First-principles data

## tetragonal MnFe3Pd2Ni2 [P4mm]
PET-OMat-S (machine-learned potential) results
formation energy: 0.0 eV per atom

## monoclinic Tl3AsSe2S [Cm], uniaxial strain ε = +0.8% along [001]
DFT (PBE) results
remark: doubtful
mean electronic relative permittivity: 9.552
long-wavelength refractive index (mean over directions): 3.091

## In2Si2O7 [Fd-3m], at 6 GPa
DFT (PBEsol) results
mean electron effective mass: 0.29 electron masses

## SrMg2PAs [P4mm]
DFT (PBEsol) results
hole mass (harmonic mean over directions): 0.577 m_e